## ZnO (wurtzite), Mg content 33.3% of cation sites, (0001) film, 0% biaxial strain, one Zn32Mg16O48 SQS
r2SCAN+rVV10 results
average Bader charge of Zn: 1.28 e
average Bader charge of Mg: 1.73 e
average Bader charge of O: -1.43 e

## interstitial hydrogen in amorphous InGaZnO4 quenched at 270 K/ps, sample-averaged
HSE06 results
remark: a learned potential made the glass; not checked against measurements; the RPA puts such levels lower in energy
E_c − E(+1/-1) between the ground-state sites of the two charge states (q = -1: hydride only): -0.83 eV

## Br on Se's site in free-standing monolayer 1T-PtSe2
rev-vdW-DF2 results
remark: a lower bound, as the guest's own compounds aren't counted; not checked against measurements
ΔH_f(q = 0), Pt-rich, Br referenced to its elemental solid: 0.34 eV
ΔH_f(q = 0), Se-rich, Br referenced to its elemental solid: 0.78 eV

## pristine monoclinic HfO2(-111), surface Hf atom (bonded to 6 O, and to N of the adsorbate; 1.3 Å below the adsorbate-free surface's top heavy atom; one of 2 alike) beside the adsorbed product of the step SiMe3(NMe2) → SiMe3* + NMe2*, areal coverage of 0.76 per square nanometer
HSE06 ΔSCF on r2SCAN+rVV10 geometries results
remark: its lab check passed, but had no case like this; the product may have lower forms; less sure for a transition metal in a compound
Hf 4f7/2 binding energy shift relative to the substrate peak: -0.09 eV

## clean Ru(0001) surface, reaction Ru(cymene)(chd) → Ru(cymene)* + chd* (Ru(cymene)(chd) = (1,3-cyclohexadiene)(p-cymene)ruthenium) at a full inhibitor layer of acetylacetone (enol) (bound by Hacac → C5H7O2* + ½ H2; 2.5 per nm²), 10 Pa gas pressure, 1.57 nm² cell
transition-state theory on optB88-vdW//r2SCAN+rVV10 results
remark: not checked against measurements; from a constrained structure, not a true saddle; its electronic state is in doubt; the inhibitors move aside, over an unknown barrier; with estimated vibrations
log k (base 10, k in s⁻¹) for the surface reaction from the adsorbed state at 250 °C: -21.0

## TiO2(101) (anatase, clean surface), Cl atom (in Cl3Hf; bonded to Hf) of the adsorbed product of the step HfCl4 → HfCl3* + Cl*, areal coverage of 0.86 per square nanometer
r2SCAN ΔSCF on r2SCAN+rVV10 geometries results
remark: its lab check passed, but had no case like this; the product may have lower forms
chlorine 2p3/2 ionisation energy referred to the adsorbate-free surface's vacuum level after calibration against a single measured line: 203.74 eV

## bare Mo(110), C atom (in C5H13O2Si; bonded to 2 H and 2 C) of reacted Si(nPr)(OMe)3 (split into C5H13O2Si (on Mo) and CH3O (on Mo)), coverage 0.65 per nm²
r2SCAN on r2SCAN+rVV10 geometries results
remark: other products may be lower
initial-state Bader charge of C (no core hole): 0.11 e
QTAIM charge of C in the presence of the core hole, including the hole's charge: -1.06 e
Bader electron gain ΔN of the adsorbate in response to core ionization (overestimates the transferred charge): 0.48

## a (111) superlattice of perovskite SrTiO3 and CaZrO3, 1 and 1 cation planes in turn, stress-free, space group Pc, pseudocubic axes a ≤ b ≤ c
LDA results
remark: not checked against measurements
a-axis length: 3.901 angstrom
unit-cell dimension b: 3.918 angstrom
lattice parameter c: 3.918 angstrom
volume per f.u.: 59.89 Å³
⟨B–X–B⟩ angle (B = octahedral cation, X = bridging anion): 153.9 °
max. cell-angle deviation from 90°: 0.9 °

## dissociation of adsorbed PH3 into adsorbed PH2 and H on Rh(211)
rev-vdW-DF2 results
remark: this method missed its lab check; the saddle is mainly another motion than the bond's breaking
reaction barrier measured from the adsorbed reactant: 0.13 eV
transition-state energy relative to the gas-phase reactant: -1.60 eV

## α-quartz SiO2(0001) with 9.7 geminal silanols per nm², etch step (*O)2Si(OH)2 + HF(g) → (*O)SiF(OH)2 + *OH (HF breaking the Si-O back bond), 1.44 nm² cell
rev-vdW-DF2//r2SCAN+rVV10 results
remark: r2SCAN+rVV10 missed its lab check on barriers
intrinsic activation energy (relative to the adsorbed reactant): 1.60 eV
transition-state energy vs. reactants at infinite separation: 1.05 eV
E_a,rev: 0.94 eV

## splitting of a free HfCl2Br molecule into neutral HfCl2 and Br fragments
PBE0-D3(BJ)//ωB97X-D3(BJ) results
remark: not checked against measurements
bond dissociation energy D_0: 4.57 eV

## vitreous Hf2Si2O5N2, reaction Si-N + NH3 → Si-NH2 + H-N of one molecule with one Si-N bond, for one typical Si–N bond of length 1.69 Å, Si bound to 2 O and 2 N, departing N bound to 3 Si, Si–N–Si angles of 120° and 151° to this bond
rev-vdW-DF2 on r2SCAN+rVV10 geometries results
remark: not checked against measurements; a learned potential made the glass; other bonds change too; the search is unsure in glasses with a metal
energy of the pre-reaction complex relative to the gas-phase molecule and the bare glass: -1.48 eV